First-principles data

Formula, Space group, Theory, μ_Fe [Bohr magnetons]
Cr3FeAs4, P2/m, r²SCAN, 3.04